Calculated properties

* Li2Ca2Ge5O13 [#2]: r2SCAN net spin moment 0.0 μ_B/atom
* ScSbSe3 [#160]: AMSET (on HSE06's bands) μn (photodiode) 31.7 cm2/V·s, hole mobility in the photodiode 38.2 cm2/V·s
* Sc4ZnGa3 [R-3m]: r2SCAN computed electronic band gap 0.0 eV
* Ag2Al2Te3Se [#5]: r²SCAN+rVV10 (remark: with a line 81% as strong at 288 cm⁻¹) ν of the most intense IR absorption 327 cm⁻¹
* InSnTe3 [#148], temperature: 300: Boltzmann equation in r²SCAN+rVV10 directionally averaged lattice thermal conductivity κL at 300 K from the r2SCAN phonon BTE 1.37 W/(m K), lowest directional κL at 300 K (r2SCAN, phonon BTE) 0.72 W/(m K), κph anisotropy ratio (max/min, 300 K, r2SCAN-BTE) 2.34, r2SCAN BTE mode-averaged phonon linewidth normalized by frequency at 300 K 3.81 %, fractional contribution of intermode tunnelling to κph at T = 300 K from the phonon Boltzmann equation in r2SCAN 6.24 %
* Zn2SnSiN4 [#31]: Boltzmann equation in r²SCAN relative coherence contribution to the lattice thermal conductivity at 300 K (r2SCAN) 0.40 %, κph anisotropy ratio (max/min, 300 K, r2SCAN-BTE) 1.28, lowest directional κL at 300 K (r2SCAN, phonon BTE) 32.26 W/(m K), r2SCAN average phonon linewidth-to-frequency ratio at 300 K 0.7 %, directionally averaged lattice thermal conductivity κL at 300 K from the r2SCAN phonon BTE 37.91 W/(m K)
* MgCr2Se4 [#227]: HSE06 computed minimum direct band gap 2.11 eV
* bixbyite Ho2O3: r²SCAN+rVV10 (remark: 4f moments left out) net spin moment 0.0 μ_B/atom
* Cd4SeS3 [R3m], temperature: 300, mass of: Cd, mass: 65.4: Boltzmann equation in the hybrid HSE06, with Cd's mass set to 65.4 ⟨κl⟩ (300 K, BTE, HSE06, one element assigned a different mass) 9.48 W/(m K), largest eigenvalue of the κl tensor at 300 K (Peierls–Boltzmann equation, HSE06, mass of one species rescaled) 9.99 W/(m K), phonon thermal conductivity κph in the lowest-κ direction at 300 K, from the Boltzmann equation with the HSE06 hybrid functional and a modified mass for one element 8.46 W/(m K), phonon thermal conductivity anisotropy (highest/lowest direction) at 300 K from the Boltzmann equation in HSE06, with mass substitution on one element 1.18, directionally averaged lattice thermal conductivity of the isotopically pure crystal at 300 K from the Boltzmann transport equation using HSE06, with an altered atomic mass for one element 9.69 W/(m K), phonon ⟨Γ/ω⟩ at 300 K (HSE06, BTE, modified mass for one element) 1.90 %
* Sr5HgSi2 [#140]: r2SCAN V/N 34 Å³ per atom
* spinel Tm2MgSe4: r²SCAN+rVV10 heat of formation -2.0 eV/atom
* Cs5Ga3Se7 [C2/m]: DD-r²SCANH with spin-orbit coupling computed electronic band gap 4.1 eV